Simulation summary

hydroxylated (101) face of α-cristobalite SiO2 with 4.9 OH nm⁻² present as single silanols, band of the Si-O stretch of OH bonded to Si (mixed with the bend of OH bonded to Si; motion of the slab's own bonds; 7 modes per cell) at the reacting site before the step O-H* + Si(nPr)(OMe)3 → O-Si(OMe)3* + C3H8, 1.6 nm² cell by GGA-PBEsol (remark: not checked against measurements) => infrared intensity (per cell, field normal to the surface) 470 km/mol